First-principles data

Calculations on Ti$_{3}$ON$_{3}$ in I-43m, cubic with DFT-r2SCAN yield a G of 125 GPa and an elastic modulus of 304 GPa.
With DFT-r2SCAN, we obtain for CuGd$_{2}$O$_{4}$ in I4/mmm, tetragonal a G of 69 GPa and an elastic modulus of 181 GPa.
With DFT-r2SCAN, we obtain for Al$_{16}$SrBa$_{7}$O$_{32}$ in P1, triclinic a G of 40 GPa and an elastic modulus of 106 GPa.
Calculations on ZrHf$_{14}$CrO$_{32}$ in P1, triclinic with DFT-r2SCAN yield a G of 101 GPa and an elastic modulus of 260 GPa.
Calculations on ordered Sn$_{0.25}$Ge$_{0.25}$Si$_{0.5}$ in I-42d, tetragonal with r²SCAN+rVV10 yield a G of 51 GPa and an elastic modulus of 125 GPa.
With r²SCAN+rVV10, we obtain for RbNdSe2 in R-3m a G of 24 GPa and an elastic modulus of 59 GPa.
Calculations on BeCd$_{4}$Te$_{5}$ in I-4, tetragonal with DFT-r2SCAN yield a G of 18 GPa and an elastic modulus of 46 GPa.
Calculations on V$_{4}$CaO$_{10}$ in P-1, triclinic with r²SCAN+U yield a G of 43 GPa and an elastic modulus of 113 GPa.
With DFT-r2SCAN, we obtain for W$_{2}$DyNaO$_{8}$ in I-4, tetragonal a G of 37 GPa and an elastic modulus of 97 GPa.
Calculations on ZnPdSr$_{2}$ in R3m, rhombohedral with r²SCAN+rVV10 yield a G of 10 GPa and an elastic modulus of 28 GPa.
With DFT-r2SCAN, we obtain for ordered ScSb$_{0.5}$P$_{0.5}$ in P6$_{3}$/mmc, hexagonal a G of 51 GPa and an elastic modulus of 128 GPa.
Calculations on Rb2SeS in Cmcm with r²SCAN+rVV10 yield a G of 7 GPa and an elastic modulus of 20 GPa.
With DFT-r2SCAN, we obtain for Sm11Mg9Ni4 in Cmmm a G of 23 GPa and an elastic modulus of 59 GPa.
Calculations on TlNd4Te3 in I4/mmm with r²SCAN+rVV10 yield a G of 33 GPa and an elastic modulus of 83 GPa.
Calculations on Al$_{4}$Pd$_{4}$La$_{3}$ in Immm, orthorhombic with DFT-r2SCAN yield a G of 29 GPa and an elastic modulus of 80 GPa.
Calculations on Al$_{3}$Fe$_{2}$Si in Fd-3m, cubic with DFT-r2SCAN yield a G of 95 GPa and an elastic modulus of 231 GPa.
With r²SCAN+rVV10, we obtain for LiIrGa2 in Fm-3m a G of 45 GPa and an elastic modulus of 121 GPa.
Calculations on Sc3Ir2In3 in P-62m with r²SCAN+rVV10 yield a G of 52 GPa and an elastic modulus of 135 GPa.
With DFT-PBEsol, we obtain for Co5Al6 in Immm a G of 107 GPa and an elastic modulus of 265 GPa.
With DFT-r2SCAN, we obtain for Co$_{7}$Ti$_{2}$ in Fmmm, orthorhombic a G of 78 GPa and an elastic modulus of 205 GPa.
With r²SCAN+rVV10, we obtain for Pd2Bi3Se in P-3m1 a G of 19 GPa and an elastic modulus of 52 GPa.
With r²SCAN+rVV10, we obtain for Sn$_{4}$Na$_{3}$S$_{8}$ in C2/m, monoclinic a G of 27 GPa and an elastic modulus of 67 GPa.
Calculations on CaLiAsO$_{4}$ in Cmcm, orthorhombic with DFT-r2SCAN yield a G of 39 GPa and an elastic modulus of 101 GPa.
With DFT-r2SCAN, we obtain for Hg$_{3}$La$_{2}$O$_{6}$ in R-3c, rhombohedral a G of 12 GPa and an elastic modulus of 33 GPa.